* (101) face of α-cristobalite SiO2 with 4.9 OCH3 per square nanometre, recoil ejection of O from the surface, kick along the outward normal to the O atom, which has 2 O-Si bonds to the surface and lies 3.31 Å below the highest atom, 1.63 nm² cell at 0 K, one trajectory after a recoil of 12.02 eV: r2SCAN molecular dynamics restoring force on the oxygen atom at t = 75.94 fs 0.12 eV/Å, restoring force on the oxygen atom at t = 96.94 fs 0.07 eV/Å, restoring force on the oxygen atom at t = 119.44 fs 0.03 eV/Å, restoring force on the oxygen atom at t = 140.44 fs 0.03 eV/Å
* B-Ta2O5 in C2/c, La on Ta's site: HSE06 hybrid DFT (remark: this charge state isn't settled) d_min(La–O), q = +4 2.23 angstrom, magnitude of the La displacement from its lattice site for defect charge +4 0.58 angstrom
* 4H-SiC, nearest-neighbor Sc_Si–Be_Si pair, 4H polytype, charge -2, spin 1/2, on the hexagonal site of Si and the quasi-cubic site of Si, about Cs symmetry: HSE06 hybrid DFT total spin population on the Be atoms 0.01 electrons, total spin population on the C atoms 0.85 electrons, total spin population on the Sc atoms 0.10 electrons, total spin population on the Si atoms 0.04 electrons
* amorphous In-Ga-Zn oxide (In:Ga:Zn = 1:3:2), O atom (bonded to 2 Ga and 2 Zn; 3.01 Å from the defect) at an O vacancy holding one H (charge -1; as H on metal; the missing O was bonded to 2 Ga and 1 Zn; nearest metals Ga at 1.5 Å, Ga at 1.6 Å, Zn at 2.0 Å, Ga at 3.5 Å and Zn at 3.5 Å): HSE06 on r2SCAN geometries (remark: such values missed their lab check; a learned potential made the glass; metals trap two of the electrons, and in HSE06 such forms are almost never as stable as charge +1) nuclear quadrupole coupling constant C_Q of ¹⁷O -2.36 MHz